Compound, System, Functional, Remark, IR band intensity per simulation cell (electric field along the surface normal) [km/mol]
(101)-oriented alpha-cristobalite SiO₂ with 4.9 Q3 Si-OH surface sites per nm², "band of the O-H stretch of weakly hydrogen-bonded OH bonded to Si (the higher in wavenumber of 2 such; 2 modes per cell) at the reacting site before the step O-SiMe3* + Si2Cl6 → O-Si(SiCl3)Cl2* + SiMe3Cl (earlier: SiMe3(NMe2) binds at O-H and loses NMe2 as HNMe2; SiCl3 = trichlorosilyl), 1.6 nm² cell", rev-vdW-DF2, not checked against measurements, 1.0